Simulation summary

| compound | space group | method | result |
|---|---|---|---|
| orthorhombic Al6Mn6Zr | Imm2 | DFT (r2SCAN) | log-log slope of magnetic moment versus volume 1.15; bulk modulus −V(∂P/∂V) 98.4 GPa |
| cubic CdCu2Zr | Fm-3m | DFT (r2SCAN) | ħω_p 4.32 eV; v_F,rms 5.85 ×10⁵ m/s; product of electrical resistivity ρ and carrier mean free path λ 15.9 ×10⁻¹⁶ Ω m² |
| Y2TaB6 | P6/mmm | DFT (r2SCAN) | N(E_F) including spin-orbit coupling 0.20 per eV per atom; E_coh (SOC) 6.58 eV/atom |
| lacunar spinel V4AlS8 | F-43m | DFT (r2SCAN) | log-log slope of magnetic moment versus volume 0.28; bulk modulus −V(∂P/∂V) 82.0 GPa |
| tetragonal AgRuSr2N | P4/mmm | DFT (r2SCAN) | abs(C_Q) for Ru 236 MHz; maximum ruthenium nuclear quadrupole resonance (NQR) frequency 70.9 MHz; electric field gradient V_zz at N -5.84 ×10²¹ V/m²; N-site field-gradient asymmetry parameter 0.00; abs(C_Q) for N 2.89 MHz; maximum nitrogen nuclear quadrupole resonance (NQR) frequency 2.17 MHz |
| orthorhombic Mo4N3 | Imm2 | DFT (r2SCAN) | first-neighbor distance r(Mo–N) 2.14 angstrom |
| Ba6Co6O16F | Cm | r²SCAN+U | calculated band gap 0.88 eV |
| La2ScAs2 | P4/mbm | DFT (r2SCAN) | Curie point T_c 68 K; mean-field estimate of the ordering temperature 80 K; Curie–Weiss temperature 80 K; magnon bandwidth W 102 meV |
| orthorhombic ScKCs2Sb2 | Ibam | r²SCAN+rVV10 | V/N 42.2 Å³/atom |
| orthorhombic IrZr4C2 | Cmcm | DFT (r2SCAN) | R(450 nm) 42 %; R(550 nm) 46 %; R(633 nm) 50 %; R(650 nm) 51 % |
| trigonal HfLiNaBr6 | P-31c | r²SCAN+rVV10 | CBM effective mass 4.10 m_e |
| hexagonal Au3Ni2La | P6/mmm | DFT (r2SCAN) | formation energy per atom -0.39 eV/atom |